DFT results

According to PBEsol on HSE06 geometries, Cd on Ga's site next to Fe on Ga's site in wurtzite GaN (P63mc) (charge -1, spin 5/2, about Cs symmetry, nucleus: Ga with 4 N at 1.90 to 1.95 Å, 3.24 Å from the atom with the most spin, mean of 2 alike) has a ⁶⁹Ga nuclear quadrupole coupling eQV_zz/h of -11.3 MHz and a ∫(ρ↑ − ρ↓) dV over the atom's Voronoi cell of 0.013 electrons.